First-principles data

When Zn3STe2 (P1, #1) is calculated with DFT (PBEsol) (remark: doubtful: the result may have an error that comes from the set-up or the analysis), the mean distance from the Zn site to its first shell of neighbours is 2.532 Å.